formula & case & functional & remark & segregation energy from an interstitial site in bulk Si (negative if bound) (most stable site) [eV] \\
\hline
interstitial As at the Σ7 (321)[-111] symmetric tilt grain boundary in diamond-cubic Si & charge state 0, single solute atom in a 1.66 nm² boundary cell & GGA-PBEsol & not checked against measurements & -2.84 \\